First-principles data

Calculations on orthorhombic Ga6P5As (space group Pmm2) (+1.6% biaxial strain in (100), no Poisson relaxation) with MACE-MPA-0 (machine-learned potential) yield an energy relative to the unstrained cell of 6.306 meV/atom and a mean in-plane stress, positive in tension of 2.871 GPa.
With r2SCAN meta-GGA, we obtain for TaAs (space group I41md) (+1.6% biaxial strain in the (001) plane) an energy relative to the unstrained cell of 9.027 meV/atom and a mean in-plane stress, positive in tension of 5.143 GPa.
With PET-MAD-S 1.6 (machine-learned potential), we obtain for Li2InPb (space group Fm-3m) (+3% biaxial strain in the (001) plane, other dimensions held) an energy relative to the unstrained cell of 8.121 meV/atom and a mean in-plane stress, positive in tension of 1.944 GPa.
With PBE+D4, we obtain for hexagonal Ba2H3NO6 (space group P-62m) (uniaxial strain ε = +2% along [0001]) an energy relative to the unstrained cell of 1.362 meV/atom and a uniaxial stress, positive in tension of 1.578 GPa.